With phonons alone in PBEsol, at 300 K, we obtain for Si1 Zr2 in #140 a 300 K mean free path of conduction electrons of 9.5 nm.

With r2SCAN, we obtain for the (331) surface of CrAl7 in Fm-3m an E_surf of 1.15 J/m^2.